DFT results

We ran r2SCAN meta-GGA on Ca2LaIr9 [R-3m] and found that its field gradient Vzz (Ca) is 0.61 ×10²¹ V/m², its field gradient's asymmetry (Ca) is 0.00, its quadrupole coupling size (Ca) is 0.599 MHz, its highest NQR line (Ca) is 0.128 MHz, its field gradient Vzz (La) is 12.7 ×10²¹ V/m² and its field gradient's asymmetry (La) is 0.00.
When Ni4Zn3Ga2 [C2/m, no. 12] is calculated with r2SCAN meta-GGA, the field gradient Vzz (Ga) is 4.49 ×10²¹ V/m², the field gradient's asymmetry (Ga) is 0.07, the quadrupole coupling size (Ga) is 18.6 MHz and the highest NQR line (Ga) is 9.29 MHz.
We ran r2SCAN meta-GGA on Y2NiSn4 [Amm2, no. 38] and found that its field gradient Vzz (Ni) is -1.22 ×10²¹ V/m², its field gradient's asymmetry (Ni) is 0.76, its quadrupole coupling size (Ni) is 4.77 MHz and its highest NQR line (Ni) is 2.60 MHz.
When Ag3GaAl2 [P21/m] is calculated with r2SCAN meta-GGA, the field gradient Vzz (Ga) is 3.55 ×10²¹ V/m², the field gradient's asymmetry (Ga) is 0.80, the quadrupole coupling size (Ga) is 14.7 MHz and the highest NQR line (Ga) is 8.08 MHz.
When TlTiHF6 [P1, no. 1] is calculated with r2SCAN meta-GGA, the field gradient Vzz (H) is 1.07 ×10²¹ V/m², the field gradient's asymmetry (H) is 0.09, the quadrupole coupling size (H) is 0.074 MHz and the highest NQR line (H) is 0.057 MHz.
When Au(SeH)Se [C2/m, no. 12] is calculated with r2SCAN+rVV10, the field gradient Vzz (H) is 1.10 ×10²¹ V/m², the field gradient's asymmetry (H) is 0.01, the quadrupole coupling size (H) is 0.076 MHz and the highest NQR line (H) is 0.057 MHz.
We ran r2SCAN meta-GGA on Sb2O2Se [I4/mmm, no. 139] and found that its field gradient Vzz (Sb) is -8.34 ×10²¹ V/m², its field gradient's asymmetry (Sb) is 0.00, its quadrupole coupling size (Sb) is 109 MHz, its highest NQR line (Sb) is 32.8 MHz, its field gradient Vzz (O) is -0.35 ×10²¹ V/m² and its field gradient's asymmetry (O) is 0.00.
When Nb4NiGa [P4/mcc, no. 124] is calculated with r2SCAN meta-GGA, the field gradient Vzz (Nb) is 4.54 ×10²¹ V/m², the field gradient's asymmetry (Nb) is 0.44, the quadrupole coupling size (Nb) is 35.1 MHz, the highest NQR line (Nb) is 5.76 MHz, the field gradient Vzz (Ni) is 6.01 ×10²¹ V/m² and the field gradient's asymmetry (Ni) is 0.00.
We ran r2SCAN+rVV10 on GeSiTe3 [P-31m, no. 162] and found that its field gradient Vzz (Te) is 28.4 ×10²¹ V/m² and its field gradient's asymmetry (Te) is 0.34.
When Cs2UCl4F2 [P-1] is calculated with r2SCAN+U, the field gradient Vzz (Cs) is 3.45 ×10²¹ V/m², the field gradient's asymmetry (Cs) is 0.45, the quadrupole coupling size (Cs) is 0.286 MHz, the highest NQR line (Cs) is 0.060 MHz, the field gradient Vzz (F) is 2.28 ×10²¹ V/m² and the field gradient's asymmetry (F) is 0.43.
We ran r2SCAN+U+rVV10 on CsSrVI6 [C2, no. 5] and found that its field gradient Vzz (Cs) is -2.84 ×10²¹ V/m², its field gradient's asymmetry (Cs) is 0.42, its quadrupole coupling size (Cs) is 0.235 MHz, its highest NQR line (Cs) is 0.049 MHz, its field gradient Vzz (Sr) is 2.18 ×10²¹ V/m² and its field gradient's asymmetry (Sr) is 0.52.
We ran r2SCAN meta-GGA on Hf2RuSi2 [Immm, no. 71] and found that its field gradient Vzz (Hf) is 5.17 ×10²¹ V/m², its field gradient's asymmetry (Hf) is 0.37, its quadrupole coupling size (Hf) is 422 MHz, its highest NQR line (Hf) is 89.1 MHz, its field gradient Vzz (Ru) is 3.18 ×10²¹ V/m² and its field gradient's asymmetry (Ru) is 0.58.